formula  symmetry  case  functional  result
LaNi3Zn2  P6/mmm  -  GGA-PBEsol  DOS within ~0.4 eV of EF 0.522 states/eV per atom
YCuAs2  No. 12  neutral point defect O_i, 32-atom supercell  HSE06 hybrid DFT  DOS within ~0.4 eV of EF 0.104 states/eV per atom
Sc4CNO2  No. 139  neutral point defect Va_C, 40-atom supercell  r2SCAN meta-GGA  DOS within ~0.4 eV of EF 0.219 states/eV per atom
Ti4Ru5Ga  No. 123  point defect Al_Ga, 1/4 substitution  HISS  DOS within ~0.4 eV of EF 0.174 states/eV per atom
NbRuCo4  No. 216  point defect Ir_Co, 1/16 substitution  N12  DOS within ~0.4 eV of EF 1.482 states/eV per atom; spin polarisation near the Fermi level -39.05 %; total spin magnetic moment of the cell 21.58 Bohr magnetons; maximum atom-resolved spin moment 1.353 Bohr magnetons
Ta7VC8  No. 2  point defect N_C (site 4 of 4), 1/16 substitution  GGA-PBEsol  DOS within ~0.4 eV of EF 0.336 states/eV per atom
Ti2Pt6Cu3Ag  No. 8  -  r2SCAN meta-GGA  DOS within ~0.4 eV of EF 0.402 states/eV per atom; mixing energy relative to TiPt3Ag2 and TiPt3Cu2 in the Cmmm structure 17.08 meV/atom
Au2Ag  No. 141  neutral point defect Au_i, 24-atom supercell  r2SCAN meta-GGA  DOS within ~0.4 eV of EF 0.262 states/eV per atom
Ca2MgCu4Ga3  No. 21  point defect Au_Cu (site 2 of 3), 1/12 substitution  r2SCAN meta-GGA  DOS within ~0.4 eV of EF 0.442 states/eV per atom
EuNiGe3  No. 107  neutral point defect Xe_i, 25-atom supercell  GGA-PBEsol  DOS within ~0.4 eV of EF 0.941 states/eV per atom; spin polarisation near the Fermi level 61.98 %; total spin magnetic moment of the cell 33.49 Bohr magnetons; maximum atom-resolved spin moment 6.704 Bohr magnetons
Y2IrPt3Al4  P-4m2  neutral Pt-on-Ir antisite, 40-atom cell  MS0  DOS within ~0.4 eV of EF 0.520 states/eV per atom
WPt9Cu2  P4/mmm  Co substituting for Cu, 1 in 8  r²SCAN+rVV10  DOS within ~0.4 eV of EF 0.845 states/eV per atom; spin polarisation near the Fermi level -2.02 %; maximum atom-resolved spin moment 2.376 Bohr magnetons